## MnPb2TeO6 (space group Fm-3m)
DFT-HSE06 results
remark: not the ground state; without LO-TO splitting
highest zone-center phonon frequency: 755 cm-1

## PtHf3Se6Te2 (space group P2/m)
r2SCAN+D3(BJ) results
volume: 26 Å³/atom